| formula | case | functional | remark | equilibrium defect charge for any Fermi-level position in the band gap of 4H-SiC [e] |
|---|---|---|---|---|
| C on Si's site near the interface of nitrided SiO2 on the polar faces of 4H-SiC | 6.4 Å into the 4H-SiC from interface 2, the C face, (000-1), of 4H-SiC against nitrided SiO2, at a site bonded to 4 C | HISS | one site in one model; shallow levels aren't counted | 0.00 |
| a C dangling bond (backed by three Si) with added NH2 near the interface of Al2O3 on 4H-SiC(0001) | 1.1 Å into the 4H-SiC from interface 2, the C face, (000-1), of 4H-SiC against Al2O3 | HSE06 | one site in one model; shallow levels aren't counted; a lower structure may be missing; the passivant also bonds to other atoms; its depth differs with its charge | 0.00 |